| Formula | Space group | Functional | Remark | Magnetic moment per atom [Bohr magnetons per atom] |
|---|---|---|---|---|
| orthorhombic PbPtO2 | Cmcm | r2SCAN | - | 0.00 |
| columbite-type nickel metavanadate | Pbcn | r2SCAN+U | the magnetic order is undecided | 0.22 |